Simulation summary

formula & system & method & remark & result \\
\hline
180° domain wall on the (010) plane of Pca2_1 Hf$_{0.5}$Zr$_{0.5}$O$_{2}$ & with the tetragonal pattern kept and the polar layers shifted by half a cell, cations ordered in planes that alternate along b & HSE06 on r2SCAN+rVV10 geometries & not checked against measurements; the cell's two walls differ & wall energy 300.5 mJ/m²; coherent domain-wall motion barrier per step, with O kept in its cation tetrahedron 59.8 mJ/m² \\
w-Zn$_{0.917}$Cd$_{0.083}$O with a 180° domain wall on (11-20) & armchair 180° wall, one random site decoration, 240 sites & r2SCAN+rVV10 & not checked against measurements & wall energy 202 mJ/m²; average domain wall migration barrier per unit area for a one-step advance of a flat wall 131 mJ/m² \\
w-Al$_{0.500}$Mg$_{0.250}$Si$_{0.250}$N with a 180° domain wall on (10-10) & inversion boundary IDB* with zigzag structure, one sample of random alloy disorder on 216 sites & r2SCAN on r2SCAN+rVV10 geometries & not checked against measurements & wall energy 215 mJ/m²; average domain wall migration barrier per unit area for a one-step advance of a flat wall 506 mJ/m² \\
w-MgSe with a 180° domain wall on (21-30) & IDB* inversion domain boundary, kinks every 2½ unit cells, wall step by motion of these kinks, biaxial strain of -3% normal to the c axis & HSE06 on r2SCAN+rVV10 geometries & not checked against measurements & wall energy 101.9 mJ/m²; domain-wall sideways-motion barrier per unit area (entire wall advancing one step) 81.4 mJ/m² \\
the 180° domain wall on (100) in polar orthorhombic (Pca21) ZrO2 & with the tetragonal pattern reversed and the polar layers in register, at +1% biaxial strain across the polar axis & DFT-r2SCAN & not checked against measurements & wall energy 301.5 mJ/m²; wall-migration energy barrier for a single step of the entire wall, with O moving across the cation plane 18.4 mJ/m²; change in polarisation across the wall, with O crossing the cation plane 139.8 μC/cm² \\
w-InN with a 180° domain wall on (31-40) & IDB* inversion domain boundary, kinks every 3½ unit cells, wall step by motion of these kinks, biaxial strain of +4% normal to the c axis & DFT-r2SCAN & not checked against measurements; one structure has almost no gap & wall energy 177.3 mJ/m²; domain-wall sideways-motion barrier per unit area (entire wall advancing one step) 59.7 mJ/m² \\
the 180° domain wall on (31-40) in wurtzite AlN & an IDB* with a kink every 3½ cells, whose step moves those kinks, at +1% biaxial strain across the polar axis & LDA on r2SCAN+rVV10 geometries & not checked against measurements & wall energy 280.3 mJ/m²; domain-wall sideways-motion barrier per unit area (entire wall advancing one step) 126.5 mJ/m² \\
w-Al$_{0.833}$Mg$_{0.111}$Ta$_{0.056}$N with a 180° domain wall on (10-10) & inversion boundary IDB* with zigzag structure, one sample of random alloy disorder on 216 sites & r2SCAN+rVV10 & not checked against measurements & wall energy 228 mJ/m²; average domain wall migration barrier per unit area for a one-step advance of a flat wall 374 mJ/m² \\
w-GaP with a 180° domain wall on (11-20) & armchair-type inversion domain boundary (IDB) & DFT-r2SCAN & not checked against measurements & wall energy 293.7 mJ/m²; domain-wall sideways-motion barrier per unit area (entire wall advancing one step) 297.7 mJ/m²; ΔP between the adjacent domains 188.0 μC/cm² \\
w-LiI with a 180° domain wall on (10-10) & zigzag domain wall with the IDB* atomic structure & DFT-PBEsol & not checked against measurements & wall energy 22.7 mJ/m²; domain-wall sideways-motion barrier per unit area (entire wall advancing one step) 56.7 mJ/m²; ΔP between the adjacent domains 44.6 μC/cm² \\
w-BN with a 180° domain wall on (10-10) & m-plane IDB*, +4% basal-plane biaxial strain & DFT-r2SCAN & not checked against measurements & wall energy 677.2 mJ/m²; domain-wall sideways-motion barrier per unit area (entire wall advancing one step) 1563.5 mJ/m²; ΔP between the adjacent domains 402.9 μC/cm² \\
the 180° domain wall on (21-30) in wurtzite Al0.583Ga0.417N & an IDB* with a kink every 2½ cells, whose step moves those kinks, one random arrangement of 216 sites & r2SCAN on r2SCAN+rVV10 geometries & not checked against measurements & wall energy 326 mJ/m² \\
w-ZnS with a 180° domain wall on (31-40) & array of kinks spaced 3.5 cells apart on an IDB*, wall moves as the kinks move & r2SCAN+rVV10 & not checked against measurements & wall energy 191.1 mJ/m²; domain-wall sideways-motion barrier per unit area (entire wall advancing one step) 64.6 mJ/m²; E$_{c}$ for barrierless motion of the whole domain wall (0 K) 22 MV/cm; ΔP between the adjacent domains 128.5 μC/cm² \\
w-ZnO with a 180° domain wall on (10-10) & m-plane IDB*, -4% basal-plane biaxial strain & r2SCAN+rVV10 & not checked against measurements & wall energy 238 mJ/m²; domain-wall sideways-motion barrier per unit area (entire wall advancing one step) 410.4 mJ/m²; E$_{c}$ for barrierless motion of the whole domain wall (0 K) 27 MV/cm; ΔP between the adjacent domains 207.7 μC/cm² \\
180° domain wall on the (010) plane of Pca2_1 HfO$_{2}$ & with the tetragonal pattern reversed and the polar layers in register, which is locally Pbca, strained across the polar axis by +1.5% along a and 0% along b & DFT-r2SCAN & not checked against measurements & wall energy -6.1 mJ/m²; coherent domain-wall motion barrier per step, with O kept in its cation tetrahedron 655.4 mJ/m²; polarization discontinuity across the wall, O retained in its cation tetrahedron 97.2 μC/cm² \\
w-Ga$_{0.833}$In$_{0.167}$N with a 180° domain wall on (10-10) & inversion boundary IDB* with zigzag structure, one sample of random alloy disorder on 216 sites & r2SCAN+rVV10 & not checked against measurements & wall energy 311 mJ/m²; average domain wall migration barrier per unit area for a one-step advance of a flat wall 555 mJ/m² \\
(100) boundary between ferroelectric domains with polarizations 180° apart in tetragonal PbTiO$_{3}$ & +1% epitaxial strain, polar axis along the film normal & DFT-r2SCAN & not checked against measurements & wall energy 277.1 mJ/m²; domain-wall sideways-motion barrier per unit area (entire wall advancing one step) 291.0 mJ/m²; ΔP between the adjacent domains 217.9 μC/cm² \\
the 180° domain wall on (10-10) in wurtzite Al0.750Sc0.250N & the zigzag inversion boundary IDB*, one random arrangement of 216 sites & r2SCAN+rVV10 & not checked against measurements & wall energy 167 mJ/m²; average domain wall migration barrier per unit area for a one-step advance of a flat wall 386 mJ/m² \\
w-GaN with a 180° domain wall on (11-20) & armchair 180° wall, a-lattice strained biaxially by -2%, ⊥ P$_{s}$ & DFT-r2SCAN & not checked against measurements & wall energy 422.4 mJ/m²; domain-wall sideways-motion barrier per unit area (entire wall advancing one step) 369.2 mJ/m²; ΔP between the adjacent domains 283.6 μC/cm² \\
the 180° domain wall on (100) in tetragonal PbTi0.833Zr0.167O3 & one random arrangement of 180 sites & LDA on r2SCAN+rVV10 geometries & not checked against measurements; the walls aren't all flat & wall energy 180 mJ/m² \\
the 180° domain wall on (21-30) in wurtzite Zn0.667Mg0.333O & an IDB* with a kink every 2½ cells, whose step moves those kinks, one random arrangement of 216 sites & LDA on r2SCAN+rVV10 geometries & not checked against measurements & wall energy 197 mJ/m² \\
w-SiC with a 180° domain wall on (31-40) & IDB* inversion domain boundary, kinks every 3½ unit cells, wall step by motion of these kinks, biaxial strain of -4% normal to the c axis & DFT-r2SCAN & not checked against measurements & wall energy 611.9 mJ/m²; domain-wall sideways-motion barrier per unit area (entire wall advancing one step) 352.8 mJ/m²; ΔP between the adjacent domains 419.4 μC/cm² \\
180° domain wall on the (010) plane of Pca2_1 Zr$_{0.875}$Ce$_{0.125}$O$_{2}$ & tetragonal pattern in antiphase across the wall, in-register polar layers, local Pbca (space group 61) arrangement, 168-site random-alloy model, one configuration only & r2SCAN on r2SCAN+rVV10 geometries & not checked against measurements & wall energy -10 mJ/m²; mean barrier for the wall to move one step, held flat (with oxygen crossing the cation plane) 244 mJ/m² \\
w-Ga$_{0.683}$Sc$_{0.317}$N with a 180° domain wall on (11-20) & armchair 180° wall, one random site decoration, 240 sites & PBEsol on r2SCAN+rVV10 geometries & not checked against measurements & wall energy 248 mJ/m²; average domain wall migration barrier per unit area for a one-step advance of a flat wall 169 mJ/m² \\
w-BeO with a 180° domain wall on (21-30) & IDB* inversion domain boundary, kinks every 2½ unit cells, wall step by motion of these kinks, biaxial strain of +4% normal to the c axis & HSE06 on r2SCAN+rVV10 geometries & not checked against measurements & wall energy 194.4 mJ/m²; domain-wall sideways-motion barrier per unit area (entire wall advancing one step) 162.5 mJ/m² \\
w-Al$_{0.667}$Mg$_{0.167}$Ti$_{0.167}$N with a 180° domain wall on (10-10) & inversion boundary IDB* with zigzag structure, one sample of random alloy disorder on 216 sites & r2SCAN+rVV10 & not checked against measurements & wall energy 193 mJ/m²; average domain wall migration barrier per unit area for a one-step advance of a flat wall 375 mJ/m² \\
the 180° domain wall on (110) in polar orthorhombic (Pca21) Zr0.75Hf0.25O2 & with the tetragonal pattern reversed and the polar layers in register, cations ordered with one Hf in each 12-atom cell & DFT-PBEsol & not checked against measurements & wall energy 150 mJ/m²; wall-migration energy barrier for a single step of the entire wall, with O moving across the cation plane 56.9 mJ/m²; change in polarisation across the wall, with O crossing the cation plane 133.2 μC/cm² \\
the 180° domain wall on (010) in polar orthorhombic (Pca21) Hf0.375Zr0.625O2 & with the tetragonal pattern kept and the polar layers in register, one random arrangement of 216 sites & PBEsol on r2SCAN+rVV10 geometries & not checked against measurements & wall energy 333 mJ/m²; mean barrier for the wall to move one step, held flat (with oxygen staying in its cation tetrahedron) 31 mJ/m² \\
180° domain wall on the (010) plane of Pca2_1 Zr$_{0.944}$Ti$_{0.056}$O$_{2}$ & continuous tetragonal order, polar layers lined up across the wall, single disorder realization, 216 sites & PBEsol on r2SCAN+rVV10 geometries & not checked against measurements; the walls aren't all flat & wall energy 246 mJ/m² \\
w-Zn$_{0.917}$Mg$_{0.083}$O with a 180° domain wall on (11-20) & armchair 180° wall, one random site decoration, 240 sites & LDA on r2SCAN+rVV10 geometries & not checked against measurements & wall energy 215 mJ/m²; average domain wall migration barrier per unit area for a one-step advance of a flat wall 143 mJ/m² \\
180° domain wall on the (010) plane of Pca2_1 Hf$_{0.929}$Ce$_{0.071}$O$_{2}$ & tetragonal pattern in antiphase across the wall, in-register polar layers, local Pbca (space group 61) arrangement, 168-site random-alloy model, one configuration only & PBEsol on r2SCAN+rVV10 geometries & not checked against measurements & wall energy -33 mJ/m²; mean barrier for the wall to move one step, held flat (with oxygen crossing the cation plane) 263 mJ/m² \\
the head-to-tail 90° domain wall on (011) in polar orthorhombic (Pca21) Hf0.75Zr0.25O2 & a twin that exchanges b and c, by the operation (-a,c,b), cations ordered with one Zr in each 12-atom cell & LDA on r2SCAN+rVV10 geometries & not checked against measurements & wall energy 610.2 mJ/m²; coherent domain-wall motion barrier per step, with O kept in its cation tetrahedron 90.8 mJ/m² \\